Calculated properties

SiGe (P3m1), As substitutional on Ge (AsGe) (site 2 of 6), site fraction 1/18; PBEsol+D3(BJ) (remark: doubtful: it includes the strain energy of another functional's geometry); substitution energy E_sub: 0.57 eV
Al8Se7S (Cm), Pb substitutional on Al (PbAl) (site 8 of 8), site fraction 1/16; PBE+D3(BJ); substitution energy E_sub: 1.89 eV
TaAlO4 (Cmmm), Si substitutional on Al (SiAl), site fraction 1/4; SevenNet-0 (machine-learned potential); substitution energy E_sub: 1.40 eV
GaIn5P6 (Pm), Zn substitutional on In (ZnIn) (site 1 of 5), site fraction 1/10; PBE+D3(BJ) (remark: doubtful: it includes the strain energy of another functional's geometry); substitution energy E_sub: 0.58 eV
marcasite-type OsAs2, Ge substitutional on As (GeAs), site fraction 1/16; DFT (PBEsol); substitution energy E_sub: 0.86 eV
AlScN2 (Cm), Mg substitutional on Sc (MgSc) (site 3 of 3), site fraction 1/6; TPSS (remark: doubtful: it includes the strain energy of another functional's geometry); substitution energy E_sub: 3.34 eV
Zn2Mg3O5 (R-3m), P substitutional on O (PO) (site 3 of 3), site fraction 1/20; r²SCAN+D3(BJ) (remark: doubtful: it includes the strain energy of another functional's geometry); substitution energy E_sub: 7.87 eV
NbHf2CN2 (P3m1), Mo substitutional on Hf (MoHf) (next to 6 N), site fraction 1/8; DFT (PBEsol); substitution energy E_sub: 3.13 eV
zinc-blende GdO, La substitutional on Gd (LaGd), site fraction 1/16; r2SCAN meta-GGA (remark: doubtful: it includes the strain energy of another functional's geometry); substitution energy E_sub: 0.04 eV
Al3PAs2 (Imm2), Sn substituting for Al (next to 2 As and 2 P), 1 in 15; r2SCAN meta-GGA (remark: doubtful); substitution energy E_sub: 2.14 eV
CsCl-type InPd, Ag substitutional on In (AgIn), site fraction 1/16; r2SCAN meta-GGA; substitution energy E_sub: 0.30 eV
Al3Ga3As2Sb4 (P1), Si substitutional on Sb (SiSb) (site 2 of 4), site fraction 1/8; MACE-MPA-0+D3(BJ) (machine-learned potential); substitution energy E_sub: 0.67 eV
Mg3S2Se (P-3m1), Te substitutional on Se (TeSe), site fraction 1/4; DFT-LDA; substitution energy E_sub: 1.44 eV
CdS (P63mc), Cl substitutional on S (ClS) (site 2 of 4), site fraction 1/24; DFT (PBE); substitution energy E_sub: 0.33 eV
Pb2SnSe3 (P-3m1), Bi substituting for Sn, 1 in 4; DFT (PBE); substitution energy E_sub: 0.58 eV
SnSrO3 (Imma), Cl substitutional on O (ClO) (3-fold site), site fraction 1/24; r2SCAN meta-GGA; substitution energy E_sub: 3.81 eV